I-adsorbed Ir(100) (θ = 6.8 I/nm², initially adsorbate-free surface), reaction I(g) → I(surface), 1.18 nm² surface cell / RPBE//r²SCAN+rVV10 (remark: r2SCAN+rVV10 missed its lab check) / mean reaction energy (from zero up to this coverage): -2.19 eV
Si(111) bearing one H per top Si atom, following adsorption of 3.5 H per nm², reaction 1/2 H2(g) → H(surface), 1.15 nm² surface cell / HSE06//r²SCAN+rVV10 (remark: r2SCAN+rVV10 missed its lab check on metals; a rebuilt layer, which a real surface needn't reach) / mean reaction energy (from zero up to this coverage): 0.17 eV / mean reaction energy (from 1.7 per nm² up to this coverage): 0.04 eV
N-adsorbed Ru(10-10) (θ = 17.4 N/nm², initially adsorbate-free surface), reaction 1/2 N2(g) → N(surface), 0.92 nm² surface cell / r²SCAN+rVV10 (remark: this method missed its lab check; a rebuilt layer, which a real surface needn't reach; r2SCAN+rVV10's magnetism here may be an artefact) / mean reaction energy (from zero up to this coverage): -0.18 eV / mean reaction energy (from 13.1 per nm² up to this coverage): 0.34 eV
O-adsorbed Rh(111) (θ = 24.1 O/nm², initially adsorbate-free surface), reaction H2O(g) → O(surface) + H2(g), 0.75 nm² surface cell / rev-vdW-DF2//r²SCAN+rVV10 (remark: r2SCAN+rVV10 missed its lab check; a rebuilt layer, which a real surface needn't reach; r2SCAN+rVV10's magnetism here may be an artefact) / mean reaction energy (from zero up to this coverage): 1.12 eV
diamond(100)-(2×1), with one H on each dimer atom, after replacing 11.9 H per nm² by F, reaction H(surface) + HF(g) → F(surface) + H2(g), 1.01 nm² cell / r²SCAN+rVV10 (remark: this method missed its lab check on metals) / mean reaction energy (from zero up to this coverage): 0.89 eV / mean reaction energy (from 7.9 per nm² up to this coverage): 1.23 eV
Br-adsorbed Ge(100) (θ = 6.3 Br/nm², clean starting surface: p(2×2), buckled dimers), reaction 1/2 Br2(g) → Br(surface), 1.28 nm² surface cell / RPBE//r²SCAN+rVV10 (remark: r2SCAN+rVV10 missed its lab check on metals) / mean reaction energy (from 4.7 per nm² up to this coverage): -1.25 eV